Simulation summary

TaNbCN (space group R3m, rhombohedral), Zr on the Nb site, site fraction 1/7 / DFT-PBE (remark: doubtful: it includes the strain energy of another functional's geometry) / substitution energy E_sub -1.19 eV
monoclinic KO₃Cl, (010)-oriented surface, 8.4 Å thick layer / DFT-r2SCAN / conduction band minimum below the vacuum level 1.19 eV